formula; space group; case; method; result
cubic CdF2; -; under biaxial strain of +2.4% in the (111) plane, other dimensions fixed; LDA; "energy relative to the unstrained structure 10.17 meV atom⁻¹; half-trace of the in-plane stress tensor (compression negative) 5.736 GPa"
ordered In0.5Al0.5As0.5Sb0.5; P3m1, #156; biaxial ε∥ = +0.75%, (10-10) plane; LDA; "energy relative to the unstrained structure 1.047 meV atom⁻¹; half-trace of the in-plane stress tensor (compression negative) 0.801 GPa"
Al2SnWO8; Cm, #8; sheared by +2.25% between the [100] and [010] axes; PET-MAD-S 1.6 (machine-learned potential); "energy relative to the unstrained structure 1.091 meV atom⁻¹; shear stress component 1.318 GPa"
ordered Sc0.8In0.2N; I4/m, #87; biaxial ε∥ = -0.8%, (100) plane; PET-OMat-S+D3(BJ) (machine-learned potential); "energy relative to the unstrained structure 2.009 meV atom⁻¹; half-trace of the in-plane stress tensor (compression negative) -3.537 GPa"